Computed values

r2SCAN meta-GGA run on Zn4SeS2Te in Cm finished: electron effective mass = 0.17 m0
HSE06 hybrid DFT run on Ca2LaTaO6 in R-3, rhombohedral finished: electron effective mass = 0.72 m0
r2SCAN meta-GGA run on CaTaNO2 in I4/mcm finished: electron effective mass = 0.37 m0
vdW-DF-cx run on Cd6PbTe7 in R3m, rhombohedral finished: electron effective mass = 0.13 m0
r2SCAN meta-GGA run on ScTaN2O in Fmm2, orthorhombic finished: electron effective mass = 0.82 m0
vdW-DF-cx run on LaSbO4 in Cmmm, orthorhombic finished: electron effective mass = 0.34 m0
r2SCAN+D3(BJ) run on In3Al2P5 in Imm2, orthorhombic finished: electron effective mass = 0.35 m0
r2SCAN meta-GGA run on AgSnP in R3m, rhombohedral finished: electron effective mass = 0.22 m0
HSE06 hybrid DFT run on GdYO2F2 in C2/m, monoclinic (remark: doubtful) finished: electron effective mass = 1.25 m0
r2SCAN meta-GGA run on Al2NP in P3m1, trigonal (remark: doubtful: the gap is so narrow that the bands may be inverted) finished: electron effective mass = 0.23 m0
GGA-PBEsol run on Na2YBiTe4 in P2/m, monoclinic (remark: doubtful) finished: electron effective mass = 0.19 m0
r2SCAN meta-GGA run on Mg2Zn2Se3Te in Pm, monoclinic finished: electron effective mass = 0.16 m0
optB88-vdW run on Cs2Li3I5 in C2/m, monoclinic finished: electron effective mass = 0.31 m0
TASK run on CuBSSe in Cc finished: electron effective mass = 0.42 m0
MS0 run on HgZn2S3 in R3m, rhombohedral finished: electron effective mass = 0.14 m0
r2SCAN+rVV10 run on NaCd2InBr6 in R3 finished: electron effective mass = 0.50 m0
r2SCAN meta-GGA run on MgSiO3 in C2/m finished: electron effective mass = 0.44 m0
r2SCAN+D4 run on Ca2Al2Se5 in Ima2 finished: electron effective mass = 0.41 m0
r2SCAN meta-GGA run on YGa4BN6 in P3m1, trigonal finished: electron effective mass = 0.22 m0
r2SCAN meta-GGA run on AgCuCdSnS4 in I-4, tetragonal finished: electron effective mass = 0.08 m0
HISS run on Sn3S2I2 in C2/m, monoclinic (remark: doubtful) finished: electron effective mass = 0.33 m0
r2SCAN meta-GGA run on Cs2TeO4 in I4/mmm, tetragonal finished: electron effective mass = 0.73 m0
WC run on LiYSe2 in R3m, rhombohedral finished: electron effective mass = 0.63 m0
AM05 run on BaBO3 in P1, triclinic finished: electron effective mass = 0.99 m0
GGA-PBEsol run on GaBP2 in P-4m2, tetragonal (remark: doubtful: the gap is so narrow that the bands may be inverted) finished: electron effective mass = 0.25 m0
r2SCAN+D4 run on BaPO3 in R3m, rhombohedral finished: electron effective mass = 1.43 m0
HSE06 hybrid DFT run on Rb2CaCd2O4 in C2/m, monoclinic finished: electron effective mass = 0.43 m0
r2SCAN meta-GGA run on BiSbO3 in Pna2_1, orthorhombic finished: electron effective mass = 0.54 m0
GGA-PBEsol run on CuBOSe in Cc, monoclinic finished: electron effective mass = 0.22 m0
HSE06 hybrid DFT run on Sr4SiGeO8 in F222 finished: electron effective mass = 0.42 m0
AM05 run on RbNa2CuO2 in I4/mmm, tetragonal finished: electron effective mass = 0.65 m0
r2SCAN meta-GGA run on CsInW2O8 in P-3m1, trigonal (remark: doubtful: two programs disagree under PBEsol) finished: electron effective mass = 3.78 m0